(2×1) reconstruction of clean Si(001), band of the scissor of GeH2 bonded to Ge (mixed with the scissor of GeH2 bonded to Ge and Si; one mode per cell) at the reacting site after the step Ge2H6(g) → Ge2H5* + H* (at neighbouring atoms of two dimers in one row (bare Si and bare Si)), 2.4 nm² supercell by r²SCAN+rVV10 (remark: not checked against measurements; the product may have lower forms) -> infrared intensity (per cell, field normal to the surface) 4.0 km/mol
amorphous InGaZnO$_{4}$ surface model (OH coverage = 6.9 nm⁻²), band of the bend of OH bonded to Ga and In (the 4th highest in wavenumber of 4 such; 2 modes per cell) at the reacting site after the step O-H* + WF6 → O-WF5* + HF, 1.2 nm² supercell by PBEsol (remark: not checked against measurements; one small patch, and a learned potential made the glass; the product may have lower forms) -> infrared intensity (per cell, field normal to the surface) 7.3 km/mol
clean Si0.5Ge0.5(001)-2×1, band of the antisymmetric deformation of SiH3 bonded to Si (2 modes per cell) at the reacting site after the step Si2H6(g) → Si2H5* + H* (at the two atoms of one dimer (bare Si and bare Si)), 2.5 nm² cell by rev-vdW-DF2 (remark: not checked against measurements; the product may have lower forms) -> infrared intensity (per cell, field normal to the surface) 51 km/mol
Q³ α-cristobalite SiO$_{2}$(101) surface (4.9 SiOH nm⁻²), band of the bend of OH bonded to two Hf (mixed with the motion of the slab's own bonds; the higher in wavenumber of 2 such; one mode per cell) at the reacting site after the step Hf-O-H* + Hf(NMe2)4 → Hf-O-Hf(NMe2)3* + HNMe2 (earlier: HfCl4 binds at O-H and loses Cl as HCl, then H2O replaces the grafted group's Cl with OH, releasing HCl (three times)), 1.6 nm² supercell by r²SCAN+rVV10 (remark: not checked against measurements; the product may have lower forms; less sure, as it couples to atoms that were held) -> infrared intensity (per cell, field normal to the surface) 0.9 km/mol
fully passivated Ge(100)-2×1 with one OH on each dimer atom along one side of the row and one H on each along the other, band of the symmetric C-H stretch of CH3 bonded to C (3 modes per cell) at the reacting site after the step O-H* + Hf(NEtMe)4 → O-Hf(NEtMe)3* + HNEtMe, 1.3 nm² supercell by r²SCAN+rVV10 (remark: not checked against measurements; the product may have lower forms) -> infrared intensity (per cell, field normal to the surface) 9.0 km/mol
AlN(10$\bar{1}$0) slab with a single H adsorbed on every top-layer N and a single NH$_{2}$ on every top-layer Al, band of the antisymmetric N-H stretch of NH2 bonded to Hf (2 modes per cell) at the reacting site after the step N-H* + N-Hf(NH2)3* → (N)2Hf(NH2)2* + NH3 (earlier: HfCl4 binds at N-H and loses Cl as HCl, then NH3 replaces the grafted group's Cl with NH2, releasing HCl (three times)), 0.9 nm² supercell by PBEsol (remark: not checked against measurements; the product may have lower forms) -> infrared intensity (per cell, field normal to the surface) 7.1 km/mol
bare (110)-oriented Cu, band of the Mo-O stretch of O bonded to two Cu and Mo (one mode per cell) at the reacting site after the step MoO2Cl2 → MoO2Cl* + Cl*, 1.1 nm² supercell by rev-vdW-DF2 (remark: not checked against measurements; the product may have lower forms) -> infrared intensity (per cell, field normal to the surface) 1.4 km/mol
bare (111)-oriented Ir, band of the skeletal bend at N bonded to two C and two Ir (mixed with the rock of CH3 bonded to N; the highest in wavenumber of 3 such; one mode per cell) at the reacting site before the step NMe2* + H* → HNMe2 (earlier: HNMe2 dissociates at a bond to H), 1.0 nm² supercell by rev-vdW-DF2 (remark: not checked against measurements) -> infrared intensity (per cell, field normal to the surface) 0.0 km/mol
hydroxylated bixbyite Y2O3(111), with 3.1 bridging OH per nm², band of the O-H stretch of OH bonded to three Y (one mode per cell) at the reacting site before the step O-H* + SiMe3(NMe2) → O-SiMe3* + HNMe2, 1.9 nm² cell by rev-vdW-DF2 (remark: not checked against measurements) -> infrared intensity (per cell, field normal to the surface) 6.1 km/mol
bare (110)-oriented Mo, band of the skeletal bend at CH bonded to two C and two Mo (the lower in wavenumber of 2 such; 2 modes per cell) at the reacting site before the step C5H5* → C5H4* + H* (earlier: Cp is adsorbed alone), 1.1 nm² supercell by r²SCAN+rVV10 (remark: not checked against measurements) -> infrared intensity (per cell, field normal to the surface) 0.0 km/mol
(0001) face of beta-Si$_{3}$N$_{4}$ carrying 6.0 OH sites and 6.0 NH sites per nm², band of the O-H stretch of hydrogen-bonded OH bonded to Si (4 modes per cell) at the reacting site before the step O-H* + Hf(NMe2)4 → O-Hf(NMe2)3* + HNMe2, 1.5 nm² supercell by PBEsol (remark: not checked against measurements) -> infrared intensity (per cell, field normal to the surface) 59 km/mol
bare (111)-oriented Ag, band of the symmetric C-H stretch of CH3 bonded to Si (3 modes per cell) at the reacting site after the step SiMe3(NMe2) → SiMe3* + NMe2*, 1.2 nm² supercell by rev-vdW-DF2 (remark: not checked against measurements; the product may have lower forms) -> infrared intensity (per cell, field normal to the surface) 10 km/mol